{"formula": "tetragonal YB₂C₂", "sg": "P4/mbm", "xc": "r2SCAN meta-GGA", "net magnetic moment μ [μB/atom]": 0.00}